Simulation summary

| crystal | system | method | remark | calculated doped-minus-undoped band gap difference using the host-like band edges [eV] |
|---|---|---|---|---|
| 4H-SiC (P63mc) at a substitutional Al doping level of 7.6×10²⁰/cm³ (1.56% of Si lattice sites) | neutral dopants periodically arranged on hexagonal sites (4 C neighbors, symmetry 3m), undoped lattice constants from r2SCAN, SOC omitted | TASK on r2SCAN geometries | the same calculation in HSE06 missed its lab check; another form is close in energy, and other methods may prefer it | -0.023 |
| diamond-cubic Ge (Fd-3m) with 3.12% of its atoms replaced by Tl (1.4×10²¹ cm⁻³) | periodically doped with neutral impurities, r2SCAN cell parameters from before doping, excluding SOC, CB edge read at the L point | LAK on r2SCAN geometries | the same calculation in HSE06 missed its lab check | -0.202 |
| heavily calcium-doped ZnO (P63mc, 2.78% of the zinc replaced, 1.2×10²¹ dopant atoms/cm³) | periodic dopants in the neutral charge state, lattice vectors of the r2SCAN-relaxed undoped host, spin-orbit effects omitted | TASK on r2SCAN geometries | the same calculation in HSE06 missed its lab check | 0.092 |
| Al-substituted beta-Ga2O3 (C2/m, Ga-site fraction 2.5%, dopant concentration 9.5×10²⁰ cm⁻³) | neutral dopant in a periodic supercell, site coordinated by 6 O, undoped r2SCAN lattice parameters, C_s site symmetry, without SOC | LAK on r2SCAN geometries | the same calculation in HSE06 missed its lab check; another form is close in energy, and other methods may prefer it | 0.012 |
| beryllium-doped GaAs (F-43m) with a dopant concentration of 3.4×10²⁰ atoms/cm³ (1.56% of the gallium replaced) | periodic dopants in the neutral charge state, lattice vectors of the r2SCAN-relaxed undoped host, spin-orbit effects omitted | r²SCAN | the same calculation in HSE06 missed its lab check | 0.011 |
| Si3Ge:Ga (P-4m2, [Ga] = 7.5×10²⁰ cm⁻³, 6.25% of Ge sites) | ordered-alloy model without spin-orbit coupling, periodic arrangement of neutral dopant atoms, undoped bulk r2SCAN cell dimensions | HSE06 on r2SCAN geometries | this method missed its lab check | -0.078 |
| Si3Ge:B (P-4m2, [B] = 7.5×10²⁰ cm⁻³, 6.25% of Ge sites) | ordered-alloy model without spin-orbit coupling, periodic arrangement of neutral dopant atoms, undoped bulk r2SCAN cell dimensions | TASK on r2SCAN geometries | the same calculation in HSE06 missed its lab check | 0.009 |
| germanium-doped GaAs (F-43m) with a dopant concentration of 8.1×10²⁰ atoms/cm³ (3.7% of the arsenic replaced) | periodic dopants in the neutral charge state, lattice vectors of the r2SCAN-relaxed undoped host, spin-orbit effects omitted | LAK on r2SCAN geometries | the same calculation in HSE06 missed its lab check | -0.106 |